Calculated properties

TaNbGa6 in P4/mmm | r²SCAN | density of states within about 0.4 eV of the Fermi level: 0.175 states/eV per atom